{"formula": "CaRuPb₂O₆", "sg": "R3", "case": "R3 ordered phase, 71% dissimilar pairs", "xc": "HISS", "remark": "doubtful: it includes the strain energy of another functional's geometry", "total energy with respect to the R-3 configuration with 57% unlike-atom pairs [meV/atom]": 23.46}